1. a-InGaZnO₄ (cooling rate 270 K/ps), Ga atom (bonded to 5 O; 3.23 Å from the defect) at interstitial H (charge -1; as H on metal; nearest metals Ga at 1.7 Å, Ga at 1.8 Å, Ga at 2.5 Å, In at 2.8 Å and Ga at 3.2 Å): r2SCAN meta-GGA (remark: such values missed their lab check; a learned potential made the glass; usually not the lowest form at this charge; includes a lasting rearrangement of the glass; the sign means little, as η is near 1) quadrupole coupling C_Q of ⁷¹Ga -21.9 MHz, field-gradient asymmetry η 0.96